At the rev-vdW-DF2 level, an ordered monolayer of the carboxylic acid C9H18O2 (R-COOH → RCOO* + ½ H2, R = octyl) on unmodified copper (100) (5.26 molecules per nm², 2 per cell) (remark: this kind of calculation missed its lab check) shows a monolayer thickness (from the uncoated surface's top atom to the molecules', not counting H) of 11.4 Å. According to rev-vdW-DF2, an ordered monolayer of the thiol C8H18S (R-SH → RS* + ½ H2, R = octyl) on unmodified tungsten (110) (3.54 molecules per nm², 1 per cell) (remark: this kind of calculation missed its lab check) has a monolayer thickness (from the uncoated surface's top atom to the molecules', not counting H) of 8.8 Å. According to rev-vdW-DF2, an ordered monolayer of the carboxylic acid C11H5F17O2 (R-COOH → RCOO* + H*, R = 1H,1H,2H,2H-perfluorodecyl, H* on a surface anion) on bare m-HfO$_2$(001) surface (2.53 molecules per nm², 2 per cell) (remark: this kind of calculation missed its lab check; includes a rearrangement of the surface) has a monolayer thickness (from the uncoated surface's top atom to the molecules', not counting H) of 11.5 Å. According to rev-vdW-DF2, an ordered monolayer of the thiol C12H26S (R-SH → RS* + H*, R = dodecyl, H* on a surface anion) on bare AlN(10$\bar{1}$0) surface (2.59 molecules per nm², 2 per cell) (remark: this kind of calculation missed its lab check) has a monolayer thickness (from the uncoated surface's top atom to the molecules', not counting H) of 9.1 Å.